second transition state in the aqueous cleavage of the Zn-O bond of Zn(OH)(H2O)2-OIn(OH)2(H2O) (a cluster model of an oxide of In, Ga, Zn or Sn, such as IGZO or ITO) by HF, 3 further explicit waters, etchant at 1 mol/L, a path on which the metal first binds the new group; at this point: Zn-O forms and Zn-O breaks
functional: B3LYP-D4/C-PCM
r(Zn–O_leaving): 2.556 Å
magnitude of the imaginary vibrational frequency: 98 cm^-1
Zn-O distance (forming bond): 2.105 Å
bond angle between the attacking and departing groups: 66 deg

interstitial O near the interface of amorphous Al2O3 on amorphous InGa3Zn2O8, 2.2 Å into the amorphous InGa3Zn2O8 from interface 1, bonded to 1 Al + 1 In + 1 Zn at charge +2, bonded to 2 Al + 1 Ga + 1 Zn at charge -2
functional: HISS
remark: one site in one model; one charge is only metastable; the glass itself may hold the carrier; includes a wider rearrangement of the stack; not converged with the cell's size; its depth differs with its charge; the same calculation in HSE06 missed its lab check
ε(0/-1) − E$_{VBM}$, a-InGa$_{3}$Zn$_{2}$O$_{8}$: 3.95 eV

amorphous ternary oxide containing indium and gallium in a mole ratio of 1 to 2, Ga atom (bonded to 5 O; to 4 O without the defect; 3.85 Å from the defect) at interstitial H (charge -1; as a hydroxyl; nearest metals Ga at 2.5 Å, In at 2.7 Å, Ga at 2.8 Å, Ga at 3.0 Å and In at 3.1 Å)
functional: HSE06 on r²SCAN geometries
remark: such values missed their lab check; a learned potential made the glass; metals trap two of the electrons, and in HSE06 such forms are almost never as stable as charge +1; the sign means little, as η is near 1
nuclear quadrupole coupling constant C_Q of ⁷¹Ga: -14.9 MHz

hexagonal NbSi$_{2}$ (space group No. 180), Pd$_{\mathrm{Si}}$
functional: RPBE on r²SCAN geometries
remark: not checked against measurements
Pd impurity formation energy, referenced to bulk Pd and bulk Si: 1.01 eV

trigonal Ta$_{2}$N (space group No. 164), free-standing 1.78 nm thick (10-10) film, 20 atomic layers, symmetric Ta termination, as-cut d$_{12}$ = 0.89 Å to the subsurface Ta layer, T = 300 K, I ∥ [1-210], atomic-sphere projection
functional: r²SCAN
remark: magnetic here, unlike the bulk, perhaps spuriously; functionals differ widely on its moments
relative contribution of atomic layer 1 from the top (tantalum) to the ballistic conductance: 10.6 %
relative contribution of atomic layer 2 from the top (tantalum) to the ballistic conductance: 7.2 %
relative contribution of atomic layer 3 from the top (nitrogen) to the ballistic conductance: 0.8 %
relative contribution of atomic layer 4 from the top (tantalum) to the ballistic conductance: 5.4 %
relative contribution of atomic layer 5 from the top (tantalum) to the ballistic conductance: 5.3 %
relative contribution of atomic layer 6 from the top (nitrogen) to the ballistic conductance: 0.8 %

Al(CH$_{3}$)$_{3}$ on F-precovered Mo(321) (10.8 F/nm²), surface cell area 1.11 nm²
functional: RPBE//rev-vdW-DF2
remark: the same calculation in rev-vdW-DF2 missed its lab check on clean surfaces; a pose with a barely broken bond is lower; an adsorbed state may be short-lived; it may split as it lands; it binds differently on the clean surface
adsorption energy penalty vs. the clean surface (positive = weaker binding): 1.57 eV

wurtzite AlN (space group No. 186), Cr$_{\mathrm{Al}}$, charge 0, spin 3/2, about Cs symmetry, nucleus: Al with 4 N at 1.88 to 1.90 Å, 3.13 Å from the atom with the most spin, mean of 2 alike
functional: HSE06
aluminum-27 nuclear quadrupole coupling eQV_zz/h: 1.48 MHz
asymmetry of the EFG tensor: 0.88
local spin population from Voronoi analysis: 0.010 electrons
net s-electron spin within the atom's projector augmented-wave sphere: 0.003 electrons
l = 1 component of the spin population in the atom's PAW sphere: 0.004 electrons
d-orbital spin population in the atom's PAW sphere: 0.002 electrons

α-cristobalite SiO2(101) with 4.9 single silanols per nm², band of the bend of SiH bonded to two N and O (mixed with the torsion of OH bonded to Si; the lower in wavenumber of 2 such; one mode per cell) at the reacting site after the step Hf-O-H* + SiH(NMe2)3 → Hf-O-SiH(NMe2)2* + HNMe2 (earlier: HfCl4 binds at O-H and loses Cl as HCl, then H2O replaces the grafted group's Cl with OH, releasing HCl (three times)), 1.6 nm² cell
functional: PBEsol
remark: not checked against measurements; the product may have lower forms; rough, from few k-points
infrared intensity per cell, sum of the two in-plane polarizations: 47 km/mol

sinoite (Si$_{2}$N$_{2}$O), Bi$_{\mathrm{Si}}$, total spin moment of 0 μB in the -1 charge state and 1 μB in the -2 charge state
functional: r²SCAN
remark: it has rearranged away from the named sites; one charge is never the lowest (negative U); this method missed its lab check
charge-state transition level (2−/−) referenced to the VBM: 5.35 eV
charge-state transition level (2−/−) under the CBM: 0.28 eV

octafluorocyclobutane adsorbed on amorphous Al2O3 with 7.2 F per nm², associative (non-dissociative) adsorption at 0.90 nm⁻²
functional: RPBE-D3//r²SCAN+rVV10
remark: not checked against measurements; one small patch, and a learned potential made the glass; the surface is metastable, as it has a lower form
binding energy to the surface (negative if bound): -0.28 eV

amorphous InGaZnO4 with 6.9 OH per nm², band of the Zn-C stretch of CH2 bonded to C and Zn (mixed with the Ga-O stretch of O bonded to Ga, In and Zn; one mode per cell) at the reacting site after the step O-H* + ZnEt2 → O-ZnEt* + C2H6, 1.2 nm² cell
functional: PBEsol
remark: one small patch, and a learned potential made the glass; the product may have lower forms
d$_{avg}$ of the bonds involved in the stretching mode: 1.922 Å

MgZnO$_{2}$:Si (space group Pmc2₁) with Si substituting 6.25% of Mg, [Si_Mg] = 1.3×10²¹ cm⁻³, chemically ordered alloy, periodic neutral impurities, r2SCAN lattice of the undoped host, spin-orbit coupling neglected
functional: r²SCAN
remark: not checked against measurements
Fermi-surface band velocity as a fraction of the undoped band's, corrected for folding by the dopant superlattice: 0.98
unfolded spectral weight at the Fermi level: 91 %
Si contribution to the band at the Fermi level: 1.4 %
replaced-atom character of the undoped band at the Fermi surface: 0.5 %

hexagonal VN (space group No. 187), Sn$_{\mathrm{V}}$
functional: r²SCAN
remark: not checked against measurements
Sn impurity formation energy, referenced to bulk Sn and bulk V: 6.81 eV

β-Si$_{3}$N$_{4}$(0001) surface with 6.0 NH$_{2}$/nm² and 6.0 NH/nm², reaction N-H* + SiH2Cl2 → N-SiH2Cl* + HCl (first ligand exchange), 1.50 nm² surface cell
functional: HSE06-D3(BJ)//r²SCAN+rVV10
remark: r2SCAN+rVV10 missed its lab check on barriers; the saddle may be that of another motion
ΔE‡_rev, largest rise from a minimum to a saddle: 0.45 eV

Ti–O bond cleavage in Ti(OH)$_{3}$-OTi(OH)$_{3}$ (TiO$_{2}$ cluster model) by HF$_{2}$⁻ and NH$_{4}$⁺ in aqueous solution, extra explicit H2O: 3, etchant: 1 mol/L, preassociated, pathway: metal binds incoming ligand first
functional: ωB97M-V/C-PCM//B3LYP-D4
remark: this method missed its lab check; includes the metal's uptake of water; the metal may hold too few waters; forms with a further bridge, which can be much lower, were left out
relative Gibbs energy of IM3 (bond unbroken, new non-aqua ligand on the metal center, separated reactants = 0, 25 °C): -55.1 kJ mol⁻¹
G$_{rel}$ of the 4th TS (Ti–O bond-breaking step, 25 °C, separated reactants as reference): -33.4 kJ mol⁻¹
ΔG of the product complex vs. separated reactants (25 °C): -37.0 kJ mol⁻¹

Si3Ge (P-4m2) with O on 2.08% of the Si sites (7.5×10²⁰ cm⁻³), ordered alloy, periodic array of neutral dopants, site beside 2 Si and 2 Ge, at the undoped r2SCAN lattice, site symmetry mm2, no spin-orbit coupling
functional: LAK on r²SCAN geometries
remark: not checked against measurements; one dopant per cell can't show mixed charge states
host-band free-carrier count per dopant: 0.00